Calculated properties

Calculations on HfSe2(0001) grown on Ag3PS4(010) with r²SCAN+rVV10 yield a work of interfacial separation of 0.28 J/m2, a shortest interatomic distance across the interface of 3.38 Å and an interfacial dipole of -0.27 eV.
Calculations on the interface between Sn(100) and anatase-structured TiO2(101) with r²SCAN+rVV10 with HSE06 band edges yield an n-SBH of 0.19 eV.